formula & symmetry & system & method & remark & result \\
\hline
RhCu$_3$Al$_6$(11$\bar{2}$0) surface & P3m1 & film thickness 8.3 Å & HSE & - & E$_{vac}$ − E$_F$ 4.66 eV \\
La$_3$CoGa$_3$Ge$_2$ & P$\bar{6}$2m & - & MACE-MPA-0 (machine-learned potential) & - & atomic volume 22.0 Å³/atom \\
PtNi$_3$O$_6$ & R3 & Au substituting for Ni (site 3 of 3), 1 in every 12 substituted & PBEsol+DMFT & doubtful: the result may have an error that comes from the set-up or the analysis & largest paramagnetic-state d-shell local moment at long times 1.779 Bohr magnetons; maximum instantaneous local moment of a d shell 1.858 Bohr magnetons \\
Cu2Sn & P4/nmm & Ge substituting for Sn, 1 in 8 & GGA-PBEsol & - & DOS within ~0.4 eV of E$_F$ 0.316 states/eV per atom \\
ScGe$_3$ & Cmcm & - & GGA-PBEsol & - & Debye temperature (elastic) 396.7 K \\
Hf$_2$N$_2$Se(11$\bar{2}$0) surface & P6$_3$/mmc & film thickness 7.2 Å & r²SCAN & - & VBM depth below vacuum 6.21 eV \\
Zn$_5$SSe$_2$Te$_2$(100) surface & I$\bar{4}$m2 & film thickness 8.2 Å & HISS+SOC & - & conduction band minimum below the vacuum level 3.22 eV \\
Sr$_2$Au$_2$Al & Fdd2 & - & r²SCAN & - & unit-cell parameter a 11.08 Å; b-axis lattice constant 15.82 Å; c lattice constant 6.100 Å \\
Ba$_2$CuAsO & P2$_1$/m & - & MACE-MPA-0 (machine-learned potential) & - & formation energy per atom -1.44 eV/atom \\
NbCo$_3$ & - & film, in (0001) orientation,, slab thickness of about 14 Å & GGA-PBEsol & - & net magnetization 0.29 μB/atom \\
Sc$_2$FeCo$_3$ & - & film, in (10$\bar{1}$0) orientation,, about 8 Å thick, orientation given in the ordered crystal's axes, with niobium in place of the outermost scandium & HSE & - & theoretical VBM–CBM gap 0.00 eV \\
Cs$_5$F$_4$Cl & C2/m & - & PET-MAD-S 1.6 (machine-learned potential) & without LO-TO splitting & ω$_{max}$(Γ) 204 cm-1 \\
In$_2$Ga$_3$P$_4$As & Cm & - & GGA-PBEsol & without LO-TO splitting & ω$_{max}$(Γ) 363 cm-1 \\
YTiCu3Pd3 & Pm & - & r²SCAN & - & formation energy per atom -0.43 eV/atom \\
V$_2$MoMn & P4/mmm & Cu substituting for Mn, 1 in every 8 substituted & HSE & - & substitution energy E$_{sub}$ -0.71 eV \\
Sr$_2$AuSb & Fm$\bar{3}$m & - & GGA-PBEsol & - & atomic volume 29.2 Å³/atom \\
calcium wolframate & I4$_1$/a & Bi substituting for Ca, 25% Bi doping & DFT-LDA & doubtful: the moment doesn't fit the electron count, so bands are partly filled on this k-mesh & total spin moment m$_s$ of the cell 0.814 Bohr magnetons; maximum local spin moment 0.340 Bohr magnetons \\
TiPdPb & F-43m & neutral Pb vacancy, 24-atom cell, from the pure elements & GGA-PBEsol & - & formation energy E$_f$ 4.17 eV \\
Mg$_4$Rh$_3$Ni & R$\bar{3}$m & Ca substituting for Mg (next to 3 Ni and 5 Rh), 1 in every 16 substituted & r²SCAN & - & DOS within ~0.4 eV of E$_F$ 0.517 states/eV per atom \\
Ti2FeCoSb2 & R3m & neutral Sb-on-Co antisite, 24-atom cell & r²SCAN & - & average outward movement of the atoms coordinating the defect site 0.307 Å; maximum atomic displacement in the host lattice 0.365 Å \\
YAu & Cmcm & (100) surface, 7.4 Å film & r²SCAN & - & E$_{vac}$ − E$_F$ 3.25 eV \\
Sr$_4$In$_2$Ga & - & film, in (10$\bar{1}$1) orientation,, about 14 Å thick, orientation given in the ordered crystal's axes, with barium in place of the outermost strontium & GGA-PBEsol & - & average nearest-neighbor distance 3.331 Å; distance between the outermost atomic planes 13.09 Å; substituent–host nearest-neighbor distance in the film 3.273 Å \\
Mg3ZnC4N8 & C2 & - & HSE & - & theoretical VBM–CBM gap 5.15 eV \\
Zr$_3$VC$_2$ & P6$_3$/mmc & - & HISS & not the ground state & DOS within ~0.4 eV of E$_F$ 0.356 states/eV per atom; near-E$_F$ spin polarization -12.53 %; maximum local spin moment 2.394 Bohr magnetons \\